Simulation summary

Sc3Bi2S (C2/m) by SCAN => theoretical Eg 0.00 eV
Sr2SH2 (P-3m1) by AM05 => theoretical Eg 1.81 eV
SnSi7 (P-4m2) by hybrid DFT (HSE06) => theoretical Eg 0.84 eV
Al3In3P4As2 (P3m1) by DFT (r2SCAN) => theoretical Eg 1.23 eV
Sr2CaTe3 (P-3m1) by DFT-PBEsol => theoretical Eg 1.44 eV
HgNi (Pm-3m), (001) biaxial strain, ε = -2.25% by rev-vdW-DF2 => theoretical Eg 0.00 eV
BaCu2Si2N (Fmmm) by HSE12 => theoretical Eg 0.00 eV
CrIrSe (Cmcm) by DFT (LDA) => theoretical Eg 0.00 eV
InAl2P3 (I-4m2), +2% biaxial strain in (001), no Poisson relaxation by DFT (LDA) => theoretical Eg 1.54 eV
Ca2Ti2SnSiO10 (C2), +2.25% biaxial strain in (010), no Poisson relaxation by hybrid DFT (HSE06) => theoretical Eg 4.26 eV
GaAl2As3 (I-4m2), at a pressure of 3 GPa by hybrid DFT (HSE06) => theoretical Eg 2.03 eV
SnGe4SiN8 (R3m) by BLYP => theoretical Eg 1.71 eV
SbO2F (Cc) by rVV10 => theoretical Eg 1.26 eV
InGa3Te2Se2 (R3m) by DFT (LDA) (remark: doubtful: the gap is so narrow that the bands may be crossed or inverted) => theoretical Eg 0.05 eV
Sc4Ga3N7 (R3m) by DFT (r2SCAN) => theoretical Eg 1.03 eV
Mg3CdTeS3 (R3m), +1% [11-20] uniaxial strain, lateral dimensions fixed by DFT (r2SCAN) => theoretical Eg 2.07 eV